DFT results

α-Ga2O3 (R-3c) with Nb at 6.25% of the Ga positions and a dopant density of 2.6 × 10²¹ /cm³, neutral dopants in a periodic supercell, undoped r2SCAN lattice parameters, without SOC / LAK on r2SCAN geometries (remark: not checked against measurements) / Nb contribution to the conduction band minimum 0.8 % / spin splitting at the bottom of the conduction band (E_minority − E_majority) 0.043 eV